Calculated properties

α-cristobalite SiO$_{2}$(101) surface with 4.9 single silanol groups per nm², band of the rock of CH3 bonded to Si (mixed with the antisymmetric Si-C stretch of CH3 bonded to Si; the 3rd highest in wavenumber of 3 such; 2 modes per cell) at the reacting site before the step O-SiMe3* + SiCl4 → O-SiCl3* + SiMe3Cl (earlier: SiMe3(NMe2) binds at O-H and loses NMe2 as HNMe2), slab model with a cell area of 1.6 nm² | rev-vdW-DF2 (remark: such values missed their lab check in r2SCAN+rVV10; less sure, as it couples to atoms that were held) | harmonic wavenumber (intensity-weighted mean) 659 cm-1